Calculated properties

a mean-field microkinetic model on optB88-vdW//rev-vdW-DF2 (worse than guessing on published processes) run on ABC-type thermal ALD of Rh on Rh(111) (A = RhCl3, B = O2, C = CH3OH), doses: 10 Pa for 2 s then 100 Pa for 10 s then 100 Pa for 10 s, with 5 s purges (remark: this model missed its lab check; unlimited, CVD-like growth from an endless supply of gas, with solid RhO2 favoured) finished: net growth per cycle (GPC) of Rh at 400 °C = 26 atoms/nm²